Computed values

Crystal; Space group; Case; Method; Remark; Result
clean m-ZrO2(-111); -; "surface Zr atom (bonded to H and 6 O; 1.3 Å below the adsorbate-free surface's top heavy atom) beside reacted SiHMe3 (split into C3H9Si (on O) and H (on Zr)), coverage 0.75 per nm²"; r2SCAN+rVV10; other products may be lower; "length of the Zr–H bond 1.99 Å; min. Zr-O bond distance 2.06 Å; largest bonded Zr–O distance 2.24 Å"
hydroxylated α-Al2O3(1-102) with 4.1 terminal OH and 4.1 bridging OH per nm², with HfCl4 adsorbed; -; coverage 0.82 per nm², intact; RPBE-D3//r2SCAN+rVV10; "not checked against measurements; a bond of the surface opens"; adsorption energy (negative if bound) -2.57 eV
Mg and Si co-doped wurtzite AlN (4.17% and 4.17% of cation sites, respectively); -; stress-free, one quasi-random Al44Mg2Si2N48 cell; r2SCAN+rVV10; -; "static dielectric constant perpendicular to c at fixed strain 7.81; static k value along c at fixed strain 9.19"
amorphous Si3N4 with 4.3×10¹⁴ cm⁻² NH2 and 4.3×10¹⁴ cm⁻² NH; -; reaction N-H* + PCl3 → N-PCl2* + HCl, 1.16 nm² cell, gas at 10 Pa; transition-state theory on ωB97M-V//r2SCAN+rVV10; "r2SCAN+rVV10 missed its lab check on sticking probabilities; its edge-sharing tetrahedra may be unusually reactive; one patch of a glass that a learned potential made; the adsorbed molecule has a nearly broken bond; the slab has a lower form"; "Arrhenius activation energy referenced to the adsorbed state at 250 °C 0.46 eV; log10 of the first-order rate constant for reaction of the adsorbed species, in s⁻¹, at 250 °C 7.9"
low-density amorphous SiO2 network; -; one NH3 molecule; PBE0-D3(BJ) on r2SCAN+rVV10 geometries; "not checked against measurements; the glass is a bond-switching model; in some cells the top is approximate, as no saddle converged, or what the saddle joins is unconfirmed, or a lower path may be missing, or one of the path's saddles is unconfirmed, so the barrier may be too low"; "energy barrier for permeation from the gas phase to the highest saddle point on the most favourable path through the glass, median across 5 simulation cells -0.16 eV; median diffusion barrier over 5 cells (highest point on the lowest-barrier path through the glass, relative to the lowest-energy site) 0.67 eV"
elementary step Al(C2H5)2Cl* → Al(C2H5)Cl* + C2H5* on θ-CuAl2(001) with Al termination; -; -; harmonic transition-state theory on r2SCAN+rVV10//rev-vdW-DF2; the same calculation in rev-vdW-DF2 missed its lab check on barriers; "decadic logarithm of the forward rate coefficient in s⁻¹ at 200 °C 8.7; decadic logarithm of the forward rate coefficient in s⁻¹ at 300 °C 9.2; decadic logarithm of the forward rate coefficient in s⁻¹ at 400 °C 9.5; log10 of the reverse rate coefficient in s⁻¹ per surface site at 300 °C, for unit coverages of the reacting species 9.2; log10 of the probability of reaction per surface impingement from the gas at 300 °C 0.0"
Si–Si bond scission by H2F3⁻ in water for the silicon model cluster SiH(SiH3)2–SiH3; -; 3 further explicit waters, etchant at 1 mol/L, associative path; LC-ωPBE-D3(BJ)/SMD//B3LYP-D4; this method missed its lab check; "Gibbs free energy barrier at 25 °C (largest rise from the reactants or any preceding minimum) 128.8 kJ mol⁻¹; log10 of the per-bond transition state theory rate in s⁻¹ at 25 °C in 1 M etchant -9.8"
O-site N in amorphous In-Zn mixed oxide ([In]:[Zn] = 1:2); -; at an O site originally bonded to Zn at 1.88 Å, Zn at 1.92 Å, Zn at 1.94 Å, Zn at 2.12 Å; DFT-r2SCAN; "a learned potential made the glass; not checked against measurements, and a related check on crystals missed; one site in one model; in a larger cell the conduction band may take its electrons"; "reaction energy for filling the oxygen vacancy with ½N2 (charge state 0 → -1, Fermi level at the CBM, negative if favorable) 1.10 eV; reaction energy for filling the oxygen vacancy with ½N2 (charge state +2 → -1, Fermi level at the CBM, negative if favorable) 2.16 eV"
m-HfO2; -; Rh replacing Hf, charge -1, atom: O with 3 Hf at 2.14 to 2.26 Å and 1 Rh at 2.23 Å, 2.2 Å from the defect; PBEsol ΔSCF on r2SCAN geometries; such values missed their lab check; "O 1s BE shift referenced to the same crystallographic site in the pristine host -0.58 eV; O 1s core-level shift with respect to the site-averaged pristine bulk value -0.34 eV"
TiSi2; #70; Br in an interstitial position, most stable site, Br takes a site of Si and pushes that atom out, Br next to 5 Ti and 10 Si, host Si displaced off the lattice sites, Br taken from Br2 gas; r2SCAN+rVV10 on rescaled r2SCAN geometries; not checked against measurements; "heat of solution without zero-point correction 3.79 eV; solution energy including r2SCAN zero-point energy 3.82 eV"
underdense amorphous InGaZnO4 of density 5.53 g/cm³; -; "O atom (neighbours Ga at 1.94 Å (which has 5 O), In at 2.08 Å (4 O), In at 2.19 Å (6 O); 3.5 Å from the defect) at an O vacancy (charge 0; the missing O was bonded to 2 In and 2 Ga; nearest metals Ga at 1.7 Å, In at 1.8 Å, In at 2.4 Å, Ga at 2.5 Å and In at 3.3 Å)"; r2SCAN ΔSCF; "not checked against measurements; a learned potential made the glass"; core-electron binding energy shift ΔCEBE of O 1s from the O mean in the defect-free film -0.47 eV
C54 TiSi2(001) under a thin melt-quenched Al2O3 layer; -; layer of 51 atoms per nm², mean of 2 samples, 157 Å² surface cell, with a the shortest axis and c the longest; PBEsol + Boltzmann transport; "the same calculation in r2SCAN missed its lab check on pure metals; a learned potential made the layer; the bare face reconstructs in this cell"; "drift-momentum loss fraction 1 − p on electron scattering (specular = 0) 0.551; one surface's contribution to (ρ − ρ0)d in a thick film, averaged over all current directions 9.08 μΩ cm nm; (ρ − ρ_bulk)·d per surface of a thick film, current parallel to [100] 9.19 μΩ cm nm; (ρ − ρ_bulk)·d per surface of a thick film, current parallel to [010] 8.97 μΩ cm nm"
α-GaN; -; pair made of H in an interstitial position and the Ga vacancy, charge -1, spin 1/2, about C1 symmetry, nucleus: Ga with 4 N at 1.93 to 1.96 Å, 1.93 Å from the atom with the most spin; DFT-HSE06; the isotropic part lacks core polarization; "Fermi contact term for ⁶⁹Ga -99.9 MHz; Ga-69 dipolar hyperfine constant A_dip (A∥ = A_iso + 2A_dip) 0.93 MHz"
near-interface O vacancy in SiO2/Si3N4; -; 1.4 Å into the amorphous SiO2 from interface 2, at a site bonded to 2 Si; DFT-r2SCAN; "one site in one model; shallow levels aren't counted; the defect moves or rebonds away from this site"; Fermi-level-independent charge state in the band gap of amorphous Si3N4 0.00 e
diamond cubic Si; #227; pair made of substitutional B and substitutional Al, charge -1, spin 1/2, about C3v symmetry, nucleus: B with 3 Si at 2.04 Å and 1 Al at 2.28 Å, part of the defect and with the most spin; DFT-HSE06; "probably depends on the cell's size; in a test radical the isotropic part was over 25% off the all-electron value"; "A(¹¹B) principal value (smallest in magnitude) 2.12 MHz; intermediate-magnitude principal value of the ¹¹B hyperfine tensor 2.12 MHz; largest-magnitude principal value of A(¹¹B) 48.5 MHz; core-polarization contribution to the ¹¹B isotropic hyperfine coupling constant -20.9 MHz"
orthorhombic antipolar Hf0.5Zr0.5O2 (space group No. 61, Pbca) containing scandium on 12.5% of its cation sites and charge-balancing oxygen vacancies on 3.12% of its O sites; -; stress-free, one quasi-random Hf14Zr14Sc4O62 cell; r2SCAN+rVV10; -; unit-cell volume per cation site 33.27 Å3
4H-SiC; P63mc; vacancy of Si, in its lowest form at each charge; DFT-HSE06; "the spin is unsure; not checked against measurements"; "(0/-1) charge transition level above the VBM at -1.5% hydrostatic volume change 1.255 eV; (0/-1) charge transition level above the VBM at +1.5% hydrostatic volume change 1.307 eV; CTL (0/-1) referenced to the valence band edge, -2% in-plane biaxial strain on (001) 1.152 eV; CTL (0/-1) referenced to the valence band edge, +2% in-plane biaxial strain on (001) 1.250 eV; ε(0/-1) − E_VBM for the lowest-energy orientation under [100] uniaxial stress at -1% strain 1.212 eV; ε(0/-1) − E_VBM for the lowest-energy orientation under [100] uniaxial stress at +1% strain 1.270 eV"
CH3N(CH2)CHCH(CH3)O on Si-terminated NiSi2(111); -; -; rev-vdW-DF2; -; "Bader charge on the adsorbate (net) -1.53 e; work function change upon adsorption at one adsorbate per 1.15 nm² -0.85 eV; largest harmonic frequency of the adsorbed species 3028 cm⁻¹"
Si4O5N2 on (001)-oriented Si; -; "Si atom (bonded to 3 O at 1.64 to 1.68 Å and 1 Si at 2.56 Å; 1.3 Å from the defect's centre; 3.8 Å into the amorphous Si4O5N2 from the interface) at an O vacancy (charge 0; 2.7 Å into the amorphous Si4O5N2 from the interface) in a stack"; HSE06 ΔSCF; "atoms' shifts narrowly missed their lab check; one small model of the interface; the frozen core made Si's shifts 12% too large in test molecules"; Si 2p core-level shift (CLS) referenced to the same atom in the defect-free cell -0.76 eV
B segregant at the N-terminated Ir(111)/TiN(111) coincidence interface; -; substituting on the most compressed Ir site, one solute atom per 1.02 nm², matched at 16:13 surface cells, rotated by 13.9°, TiN strained by 0.8% and 0.8%; DFT-r2SCAN; "not checked against measurements; an idealized interface, with no sites tried inside the TiN; the solute relaxes over 1 Å off that site"; solute segregation energy, referenced to an interstitial site in bulk Ir (negative values favour segregation) -0.72 eV
HF adsorbed on bare anatase TiO2(101); -; coverage 0.86 per nm², intact; r2SCAN+rVV10; -; "d_min(F_ads-Ti_surf) 2.38 Å; shortest hydrogen bond donated by the adsorbate's F-H group, H···O distance 1.85 Å; largest change in fluorine-hydrogen bond length on adsorption 0.033 Å"
isolated Ru_ad on Ti(0001) (biaxial tension, ε = 1.5%); -; -; DFT-PBEsol; not checked against measurements; adatom migration barrier for hopping in the most favourable direction 0.321 eV
gaseous GaCl2(NHiPr); -; -; PBE0-D3(BJ); -; "permanent electric dipole moment 2.90 D; energy of the highest occupied molecular orbital -7.35 eV; calculated HOMO/LUMO gap, ΔEH-L 6.17 eV; ZPE 297.1 kJ mol⁻¹; standard molar entropy at 298 K 425 J/(mol K); harmonic frequency of the strongest IR band 451 cm⁻¹"
gas-phase reaction TiCl4(PH3) → TiCl4 + PH3; -; -; PBE0-D3(BJ); not checked against measurements; "bond-breaking enthalpy at 298 K 24.1 kJ mol⁻¹; entropy change of the reaction at 298 K and 1 bar 135 J/(mol K)"